Computed values

formula & space group & lab value & functional & result \\
\hline
Zr2Cd & I4/mmm & - & DFT (r2SCAN) & C11 141 GPa; C12 37.4 GPa; C13 74.3 GPa; C33 114 GPa; C44 54.7 GPa; C66 14.4 GPa \\
NbAgBa₃S₆ & R-3c & - & r2SCAN+rVV10 & DOS-weighted average of E − E_VBM over occupied S 3p states -2.09 eV \\
AuNiTe₄ & P2/m & - & r2SCAN+rVV10 & magnetization 0.030 T; spin polarization at the Fermi level 8 % \\
Ga₈CoLu₂ & P4/mmm & - & DFT (r2SCAN) & EFG tensor eigenvalue V_zz for Lu -0.97 ×10²¹ V/m²; Lu quadrupolar asymmetry parameter η_Q 0.00; abs(C_Q) for Lu 81.7 MHz; position of the highest-frequency peak in the lutetium NQR spectrum 17.5 MHz \\
WNa₃O₃F₃ & R3 & - & DFT (r2SCAN) & energy above the hull (EAH) 0.0 meV/atom; cohesion energy 4.95 eV/atom; ρ_calc 4.51 g/cm3; formation energy with SOC -2.713 eV/atom \\
TiZrGe₂Sb₂ & P4mm & - & DFT (r2SCAN) & CIE L* 78; CIELAB a* (+ red, − green) -1; CIELAB b* 0.00; chroma (C*_ab) 1 \\
CaNiPd3O8 & R-3m & - & r2SCAN+U & mean combined spin moment of each Ni atom and the polarization it induces 2 μB \\
Pt₈La₃Sr & R3m & - & DFT (r2SCAN) & average volume of strontium atoms by Bader partitioning 16.2 Å3; average volume of lanthanum atoms by Bader partitioning 19.7 Å3; average volume of platinum atoms by Bader partitioning 20.5 Å3 \\
InZnCl₃ & Cc & - & r2SCAN+rVV10 & nearest-neighbour Zn–Cl distance 2.21 angstrom; nearest-neighbour In–Cl distance 3.00 angstrom \\
Pt₆NiLa₂B & R-3m & - & DFT (r2SCAN) & abs(C_Q) for Ni 13.0 MHz; position of the highest-frequency peak in the nickel NQR spectrum 6.49 MHz; EFG tensor eigenvalue V_zz for B -0.08 ×10²¹ V/m²; B quadrupolar asymmetry parameter η_Q 0.00; abs(C_Q) for B 0.083 MHz; position of the highest-frequency peak in the boron NQR spectrum 0.042 MHz \\
Ca2CdOsO6 & R3 & - & hybrid DFT (HSE06) & theoretical smallest direct gap 1.03 eV \\
Rb2TlAcF8 & P2/m & - & DFT (r2SCAN) & formation energy -3.17 eV/atom \\
NaYbCO₃F₂ & Pnma & - & DFT (r2SCAN) & m_e* along a 13 m₀ \\
Bi2SbTe3 & P-3m1 & - & r2SCAN+rVV10 & formation energy -0.17 eV/atom \\
PtBaBr₄ & I-4m2 & - & r2SCAN+rVV10 & abs(C_Q) for Br 302 MHz; position of the highest-frequency peak in the bromine NQR spectrum 156 MHz \\
K2Fe(CO3)(PO4) & P21/m & - & r2SCAN+U & volume per atom 14.9 Å³ per atom \\
C & Fd-3m & longitudinal speed of sound = 18.2 km/s (diamond, 298 K), transverse speed of sound = 12300 m/s (diamond), Debye temperature = 1860 K (diamond) & DFT (r2SCAN) & K/μ 0.82; longitudinal elastic wave velocity (v_l) 18.3 km/s; transverse elastic wave velocity v_t 12.5 km/s; mean acoustic wave velocity 13.6 km/s; Debye characteristic temperature 2271 K; minimum phonon thermal conductivity 7.6 W m-1 K-1 \\
Ga₃Rh₂Ti₃ & P-62m & - & DFT (r2SCAN) & Ti 3d projected DOS at the Fermi level (states/eV per Ti atom) 0.65; Rh 4d projected DOS at the Fermi level (states/eV per Rh atom) 0.29; Ga 4s projected DOS at the Fermi level (states/eV per Ga atom) 0.024; Ga 4p projected DOS at the Fermi level (states/eV per Ga atom) 0.17 \\
Ba4YSbO8 & Cmmm & - & DFT (r2SCAN) & m_e* 0.57 m₀ \\
LaCeRu2Sn2 & Cm & - & DFT (r2SCAN) & EFG tensor eigenvalue V_zz for La 9.26 ×10²¹ V/m²; La quadrupolar asymmetry parameter η_Q 0.31; abs(C_Q) for La 46.1 MHz; position of the highest-frequency peak in the lanthanum NQR spectrum 9.79 MHz \\
Zr₄C₃P & R-3m & - & DFT (r2SCAN) & theoretical band gap 0.00 eV \\
Ga₆InAg & Pmm2 & - & DFT (r2SCAN) & shear modulus 17.8 GPa; Young's modulus 48.8 GPa; ν 0.37; ρ_calc 6.98 g/cm3; bulk modulus 59.9 GPa; universal anisotropy index A^U 0.43 \\
SrBaSi₂ & Pmc2₁ & - & DFT (r2SCAN) & CIE L* 66; CIELAB a* (+ red, − green) 11; CIELAB b* -9; chroma (C*_ab) 14 \\
Pt₂ErSi₂ & I4/mmm & - & DFT (r2SCAN) & Si–Si nearest-neighbor distance 2.30 angstrom; nearest-neighbour Pt–Si distance 2.45 angstrom; nearest-neighbour Er–Si distance 3.15 angstrom \\
In₁₁Ba₂₈ & Imm2 & - & DFT (r2SCAN) & Ba 5p orbital occupancy per atom 6.0; occupied Ba 5p band center relative to the Fermi level -14.48 eV; In 5s orbital occupancy per atom 1.7; occupied In 5s band center relative to the Fermi level -4.80 eV; In 5p orbital occupancy per atom 3.6; occupied In 5p band center relative to the Fermi level -0.74 eV \\
Ga₆Ni₂Co & P-3m1 & - & DFT (r2SCAN) & net magnetic moment μ 0.00 μ_B/atom \\
UPbSr₂S₆ & R3 & - & r2SCAN+rVV10 & average volume of strontium atoms by Bader partitioning 20.2 Å3; average volume of lead atoms by Bader partitioning 23.8 Å3; average volume of uranium atoms by Bader partitioning 17.4 Å3; average volume of sulfur atoms by Bader partitioning 32.5 Å3 \\
Tb₂Te₃ & Fddd & - & r2SCAN+rVV10 & nearest-neighbour Tb–Te distance 3.06 angstrom \\
C₁₄H₁₄N₄O₂ & P-1 & - & r2SCAN+rVV10 & formation energy -0.14 eV/atom \\
PtCu2Au & P4/mmm & - & DFT (r2SCAN) & ρλ figure of merit along the worst transport axis 11.9 ×10⁻¹⁶ Ω m² \\
SrYSn6 & P4/mmm & - & DFT (r2SCAN) & absorption cross section per unit volume of a small sphere in water from 400 to 700 nm 11 μm²/μm³; absorption cross section per unit volume of a small sphere in water from 700 to 1350 nm 2.2 μm²/μm³ \\
PdAg6Au & P-6m2 & - & DFT (r2SCAN) & ρλ figure of merit along the worst transport axis 13.6 ×10⁻¹⁶ Ω m² \\